First-principles data

Rb2NaTlF6 (rubidium sodium thallium fluoride) (#225), neutral Tl vacancy (V_Tl), supercell size: 40 atoms
functional: PBEsol
remark: doubtful: the cell's symmetry or starting geometry may have kept it from a lower structure
net spin magnetization integrated over the cell: 3 μ_B
max. atomic spin moment ms: 0.366 μ_B

Mg2HgS3 (Fdd2), (010) surface, 18.2 Å film
functional: PBEsol+D3
remark: doubtful: it includes the strain energy of another functional's geometry
surface energy γ: 0.61 J/m^2